Simulation summary

Calculations on Sc2GaAlO6 [P-6m2] (-2.4% biaxial strain in the (0001) plane) with PW91 yield a computed minimum direct band gap of 3.213 eV.